| Crystal | Space group | System | Theory | Remark | Electron effective mass [mₑ] | measured |
|---|---|---|---|---|---|---|
| Ba2LaSbO6 | #148 | +2% biaxial strain in the (0001) plane | r²SCAN | doubtful | 0.69 | - |
| Pb3CdSe4 | #12 | +1.5% biaxial strain in the (100) plane | r²SCAN | - | 0.21 | - |
| GeS | - | sheet | LDA | doubtful | 0.19 | - |
| YIn2AlO6 | R3 | +0.8% uniaxial strain along [0001] | SCAN | - | 0.32 | - |
| LaSb5O12 | #166 | -1.2% biaxial strain in the (0001) plane | PBEsol | - | 1.18 | - |
| Mg2GaAl3O8 | #8 | - | PBEsol | - | 0.33 | - |
| YAlInN3 | P3m1 | - | PBE | - | 0.43 | - |
| barium metatitanate | #87 | +2% biaxial strain in the (001) plane, other dimensions held | r²SCAN | doubtful | 3.12 | unstrained BaTiO3 (P4mm): electron mass = 6.5 m_e |
| ScGe2TaO6 | #225 | at 3 GPa | PBEsol | - | 0.27 | - |
| lithium orthotitanate | #63 | +6.75% shear strain between [001] and [010] | LDA | doubtful | 4.24 | - |
| Cd2BiTaO6 | #148 | -1% biaxial strain in the (0001) plane | PBE | - | 0.44 | - |
| Ni2Cl3Br | C2/m | +2% biaxial strain in the (001) plane | LDA | doubtful | 1.15 | - |
| ordered Mg0.75Zn0.25Se | #187 | - | PBEsol | - | 0.16 | - |
| tetragonal hafnium(IV) oxide | - | +4.5% biaxial strain in the (001) plane, other dimensions held | rev-vdW-DF2 | - | 0.74 | - |
| α-cesium fluorosulfinate | #62 | -1% biaxial strain in the (001) plane | WC | - | 3.88 | - |
| SnSi3O8 | C2 | - | mBJ | - | 1.21 | - |
| BaSrZr2O6 | #44 | at 16 GPa | LDA | - | 0.61 | - |
| Sr2HfZrO6 | #124 | - | PBEsol | - | 0.67 | - |
| CsFeTe2 | C2/c | - | PBE | doubtful | 2.45 | - |
| MgZnSe2 | P3m1 | - | PBE | - | 0.14 | - |
| KO3Br | R3m | -1% biaxial strain in the (0001) plane | PBE+D3 | - | 0.69 | - |
| chalcopyrite AgInS2 | I-42d | -2% biaxial strain in the (110) plane | r2SCAN+rVV10 | - | 0.13 | - |
| MgZnSn4O10 | #38 | - | LDA | - | 0.24 | - |
| MgZn6O7 | #12 | - | LDA | - | 0.23 | - |